Simulation summary

## HfTaGe (space group Pnma)
MACE-MPA-0 (machine-learned potential) results
formation energy: -0.58 eV per atom

## MgTi2C (space group R3m), N on the C site (NC), 1 in 7
DFT-r2SCAN results
lattice parameter a: 3.086 Å
c: 22.32 Å
average distance from the dopant site to its 6 nearest neighbors: 2.084 Å
volumetric strain based on volume per atom: -0.850 %